Computed values

- Ba2MgAsP [Cmc21]: DFT-r2SCAN formation energy -1.23 eV atom⁻¹
- Ni₃S₂(101̄1)/Hf₃Te₂(001) junction: r2SCAN+rVV10 work of separation (WoS) 0.484 J/m2, shortest interatomic distance across the interface 2.94 Å, contact potential difference (CPD) 0.589 eV
- InP(111)A on a Ge₂Sb₂Te₅(0001) substrate, coincidence cell 2: r2SCAN+rVV10 with HSE06 band edges ΔE_v (InP relative to Ge₂Sb₂Te₅) 0.0550 eV, ΔE_c (InP relative to Ge₂Sb₂Te₅) 1.10 eV
- CaBi2 [Cmcm], (021) surface: r2SCAN+rVV10 surface energy σ 0.59 J/m2
- Pt3Al [P4/mbm]: DFT-r2SCAN energy liberated by reaction with solid Al 2.26 eV per Al atom, mass of Al taken up in step 1 relative to initial sample mass 2.2 %
- MnAl(001) on top of CoAl₂O₄(110), coincidence cell 2: r2SCAN+rVV10 with HSE06 band edges (remark: this method failed a lab check: a barrier's change between two metals on one substrate) Schottky barrier to the conduction band 2.22 eV, Schottky barrier to the valence band 2.87 eV
- Nb₂AlC(0001)/Sb₂Te₃(0001) junction: r2SCAN+rVV10 shortest interatomic distance across the interface 2.72 Å, interface dipole barrier 0.491 eV
- K2HfO3 [P63/mcm]: DFT-HSE06 theoretical smallest valence-to-conduction band separation at the same k-point 5.79 eV
- 2D heterostructure MgCl₂/GaS: r2SCAN+rVV10 with HSE06 band edges ΔE_c (MgCl₂ relative to GaS) 1.74 eV
- In(101) on Ga₂O₃(0001) (corundum structure): r2SCAN+rVV10 (remark: this method failed a lab check: a work of adhesion's change between two substrates) interfacial cleavage energy 0.940 J/m2, interfacial work of adhesion (bounded above by 2γ of the metal) 0.943 J/m2, θ_c 34.5 deg
- cubic TaN(100) on top of RbHoS₂(101̄4): r2SCAN+rVV10 with HSE06 band edges (remark: this method failed a lab check: a barrier's change between two metals on one substrate; 4f levels left out) Schottky barrier to the conduction band 0.731 eV, Schottky barrier to the valence band 2.42 eV
- Fm-3m CoSi2(110) on P-4m2 HgCdTe2(112) [zincblende (110)]: r2SCAN+rVV10 with HSE06 band edges (remark: this method failed a lab check: a barrier's change between two metals on one substrate) Schottky barrier to the conduction band -0.190 eV, Schottky barrier to the valence band 0.623 eV
- trigonal La₂O₃(0001) on an ε-GaSe(0001) substrate: r2SCAN+rVV10 with HSE06 band edges ΔE_v (La₂O₃ relative to GaSe) -1.20 eV, ΔE_c (La₂O₃ relative to GaSe) 2.29 eV
- TbHg(110)/BaF₂(111) junction, coincidence cell 2: r2SCAN+rVV10 (remark: this method failed a lab check: work of separation) work of separation (WoS) 0.951 J/m2
- TaSb₂(201̄)/Ge₂Sb₂Te₅(0001) junction: r2SCAN+rVV10 shortest interatomic distance across the interface 3.33 Å, interface dipole barrier 0.305 eV
- TiN(100)/SmSI(0001) junction: r2SCAN+rVV10 (remark: this method failed a lab check: work of separation) work of separation (WoS) 0.361 J/m2
- NbGa₃(001) on top of YTaO₄(001), coincidence cell 3: r2SCAN+rVV10 with HSE06 band edges (remark: this method failed a lab check: a barrier's change between two metals on one substrate) Schottky barrier to the conduction band 1.27 eV, Schottky barrier to the valence band 4.36 eV
- Te(101̄0) on a BaO(100) substrate: r2SCAN+rVV10 with HSE06 band edges ΔE_v (Te relative to BaO) 0.903 eV, ΔE_c (Te relative to BaO) -1.91 eV
- TaO₂(100)/zinc-blende BN(111)B junction, coincidence cell 2: r2SCAN+rVV10 shortest interatomic distance across the interface 1.36 Å, interface dipole barrier -0.708 eV
- rhombohedral BaTiO₃(112̄0)/NaInS₂(101̄4) junction: r2SCAN+rVV10 work of separation (WoS) 0.673 J/m2, shortest interatomic distance across the interface 2.20 Å, interface dipole barrier -0.695 eV
- Sr₂YSbO₆ [No. 14]: DFT-r2SCAN formation energy -2.94 eV atom⁻¹
- Cu(001) on Al-ended Ti₃AlC₂(0001) (312 MAX structure): r2SCAN+rVV10 interfacial cleavage energy 3.41 J/m2, interfacial work of adhesion (bounded above by 2γ of the metal) 3.41 J/m2, θ_c 46.6 deg, metal–substrate distance 1.86 Å
- P63/mmc Mg(0001) on Pm-3m Ti3AlC(100): r2SCAN+rVV10 work of separation (WoS) 2.03 J/m2, shortest interatomic distance across the interface 2.19 Å, contact potential difference (CPD) -0.554 eV
- TiN(001) on BeO(11−20) (wurtzite structure): r2SCAN+rVV10 metal–substrate distance 2.75 Å
- Ti₂AlC(0001) on top of Sb₂S₃(100): r2SCAN+rVV10 with HSE06 band edges (remark: this method failed a lab check: a barrier's change between two metals on one substrate) Schottky barrier to the conduction band 0.668 eV, Schottky barrier to the valence band 1.12 eV
- P21/c Co2Al9(001) on P42/mnm GeO2(100): r2SCAN+rVV10 (remark: this method failed a lab check: work of separation) work of separation (WoS) 2.06 J/m2
- ZnO(112̄0) on a CdP₂(100) substrate: r2SCAN+rVV10 with HSE06 band edges ΔE_v (ZnO relative to CdP₂) -1.77 eV, ΔE_c (ZnO relative to CdP₂) -1.36 eV
- 2D heterostructure CH/SiH: r2SCAN+rVV10 binding energy per unit area 8.59 meV Å⁻², d_int 2.01 Å, interfacial dipole step ΔV -0.0209 eV
- Nb(110)/TiC(100) junction, coincidence cell 2: r2SCAN+rVV10 work of separation (WoS) 3.86 J/m2, shortest interatomic distance across the interface 2.17 Å, contact potential difference (CPD) 0.0605 eV
- ScAu₂Al [No. 225]: DFT-r2SCAN formation energy -0.73 eV atom⁻¹
- V(110) on ZrO2(210) (polar orthorhombic hafnia structure): r2SCAN+rVV10 with HSE06 band edges Schottky barrier to the conduction band 1.15 eV
- W(110) on HfO₂(110) (polar orthorhombic hafnia structure): r2SCAN+rVV10 (remark: this method failed a lab check: a work of adhesion's change between two substrates) interfacial cleavage energy 2.00 J/m2, interfacial work of adhesion (bounded above by 2γ of the metal) 2.00 J/m2, θ_c 119 deg